DFT results

## La3Au9Sn2 (space group Immm)
r2SCAN meta-GGA results
Sn 5s PDOS per atom integrated over occupied states: 1.6
occupied Sn 5s band centre relative to EF: -7.50 eV
Sn 5p PDOS per atom integrated over occupied states: 2.9
occupied Sn 5p band centre relative to EF: -3.48 eV

## YUS4 (space group No. 12)
r2SCAN+rVV10 results
Y 4d PDOS per atom integrated over occupied states: 1.7
U 6d PDOS per atom integrated over occupied states: 2.6
U 5f PDOS per atom integrated over occupied states: 2.8
centroid of the occupied U 5f PDOS (E_VBM = 0): -0.87 eV
S 3p PDOS per atom integrated over occupied states: 4.4
centroid of the occupied S 3p PDOS (E_VBM = 0): -1.97 eV

## Na2Cd(SO4)2 (space group No. 15)
r2SCAN meta-GGA results
Cd 4d PDOS per atom integrated over occupied states: 10
centroid of the occupied Cd 4d PDOS (E_VBM = 0): -5.98 eV
S 3p PDOS per atom integrated over occupied states: 1.2
centroid of the occupied S 3p PDOS (E_VBM = 0): -6.02 eV
O 2p PDOS per atom integrated over occupied states: 5.0
centroid of the occupied O 2p PDOS (E_VBM = 0): -2.79 eV

## LaCmO2Cl2 (space group P4mm)
r2SCAN meta-GGA results
occupation number n_5f per Cm atom: 7.1
mean energy of filled Cm 5f states referenced to the top of the valence band: -0.77 eV
O 2p PDOS per atom integrated over occupied states: 4.7
centroid of the occupied O 2p PDOS (E_VBM = 0): -1.79 eV
Cl 3p PDOS per atom integrated over occupied states: 5.4
centroid of the occupied Cl 3p PDOS (E_VBM = 0): -2.38 eV

## Li4InBr5 (space group P3m1)
r2SCAN+rVV10 results
In 5s PDOS per atom integrated over occupied states: 1.8
centroid of the occupied In 5s PDOS (E_VBM = 0): -2.89 eV
In 5p PDOS per atom integrated over occupied states: 0.9
Br 4p PDOS per atom integrated over occupied states: 5.7
centroid of the occupied Br 4p PDOS (E_VBM = 0): -2.23 eV

## HfTaFe2 (space group No. 123)
r2SCAN meta-GGA results
Hf 5d PDOS per atom integrated over occupied states: 3.2
occupied Hf 5d band centre relative to EF: -2.53 eV
Ta 5d PDOS per atom integrated over occupied states: 4.0
occupied Ta 5d band centre relative to EF: -2.86 eV
Fe 3d PDOS per atom integrated over occupied states: 6.9
occupied Fe 3d band centre relative to EF: -2.02 eV

## C3H8ClNO4 (space group P21/c)
r2SCAN+rVV10 results
N 2p PDOS per atom integrated over occupied states: 4.0
centroid of the occupied N 2p PDOS (E_VBM = 0): -6.80 eV
Cl 3p PDOS per atom integrated over occupied states: 1.4
centroid of the occupied Cl 3p PDOS (E_VBM = 0): -7.07 eV

## ordered Sr0.5Ca0.5Po (space group No. 166)
r2SCAN+rVV10 results
Po 6p PDOS per atom integrated over occupied states: 5.4
centroid of the occupied Po 6p PDOS (E_VBM = 0): -1.57 eV